rev-vdW-DF2//r²SCAN+rVV10 predicts that the reaction Cd* + F* + Hacac(g) → Cd(acac)* + HF(g) at a top Cd atom (originally bonded to 7 F) on CdF2 (111) surface (1.50 nm^2 surface supercell) (remark: not checked against measurements) has a ΔE_rxn for the ligand-uptake step of 0.18 eV.

DFT-HSE06 gives substitutional Sc on the Si site (Sc_Si) in 3C-SiC (3C polytype, charge 0, spin 1/2, about C3v symmetry, nucleus: Si with 4 C at 1.84 to 1.90 Å, 3.86 Å from the atom with the most spin, mean of 6 alike) (remark: the isotropic part lacks core polarization) a smallest-magnitude principal value of the ²⁹Si hyperfine tensor of 0.45 MHz, a middle principal silicon-29 HFC value by magnitude of 1.11 MHz and a largest-magnitude principal value of the ²⁹Si hyperfine tensor of 1.20 MHz.